Computed values

Calculations on Bi6Ag3PtNi2 [R-3, #148] (+1% (0001) biaxial strain, out-of-plane dimension fixed) with PET-OMAD-S (machine-learned potential) yield a min. optical phonon freq. at Γ (imag. as negative) of 46.56 1/cm.

Calculations on sulfur dioxide [Pmc21, #26] with r2SCAN+D3(BJ) yield a min. optical phonon freq. at Γ (imag. as negative) of 36.06 1/cm.

Calculations on InCu3S2 [C2/m] with PET-OMat-S (machine-learned potential) yield a min. optical phonon freq. at Γ (imag. as negative) of 26.65 1/cm.

With LDA, we obtain for HgSrSi [P63/mmc, #194] (ε_[0001] = +2.4%, uniaxial) a min. optical phonon freq. at Γ (imag. as negative) of 44.42 1/cm.

With r2SCAN+rVV10, we obtain for Ge2S2SeTe [P3m1, #156] a min. optical phonon freq. at Γ (imag. as negative) of 25.07 1/cm.

With CHGNet 0.3.0 (machine-learned potential), we obtain for MnCuF6 [R-3] (on the lattice of MnAgF6) a min. optical phonon freq. at Γ (imag. as negative) of 66.92 1/cm.

Calculations on CoBaAsO6 [P312, #149] (using the BaRhAsO6 cell parameters) with PBEsol yield a min. optical phonon freq. at Γ (imag. as negative) of 81.91 1/cm.

Calculations on TiRhPdAg [Pmmm] (on the lattice of ZrRhPdAg) with HSE06 yield a min. optical phonon freq. at Γ (imag. as negative) of -105.8 1/cm.

With PET-OMAD-S (machine-learned potential), we obtain for Ga3Cu2 [P-3m1, #164] (+2.25% strain along the [0001] axis, no transverse cell relaxation) a min. optical phonon freq. at Γ (imag. as negative) of 73.73 1/cm.

Calculations on K2CdF6 [Fm-3m] (on the lattice of Rb2CdF6) with PET-MAD-S 1.6 (machine-learned potential) yield a min. optical phonon freq. at Γ (imag. as negative) of -40.52 1/cm.

Calculations on SrAuSb [P-6m2] (-1.6% uniaxial strain along [11-20]) with r²SCAN yield a min. optical phonon freq. at Γ (imag. as negative) of 34.57 1/cm.

With PBEsol, we obtain for ordered In0.2Al0.8P [R3m, #160] (at 3 GPa) a min. optical phonon freq. at Γ (imag. as negative) of 48.38 1/cm.

With HSE06, we obtain for Nb2GaAl3 [R-3m] (at 3 GPa) a min. optical phonon freq. at Γ (imag. as negative) of 98.95 1/cm.

Calculations on AlPt5 [P-62m, #189] (using the Pt5In cell parameters) with PET-OMat-S (machine-learned potential) yield a min. optical phonon freq. at Γ (imag. as negative) of 16.50 1/cm.

With LDA, we obtain for ordered Sc0.5In0.5N [I41/amd, #141] a min. optical phonon freq. at Γ (imag. as negative) of 144.3 1/cm.

Calculations on Pt4S2Se5Te [P3m1, #156] (+1.5% (0001) biaxial strain, out-of-plane dimension fixed) with r2SCAN+D3(BJ) yield a min. optical phonon freq. at Γ (imag. as negative) of 18.98 1/cm.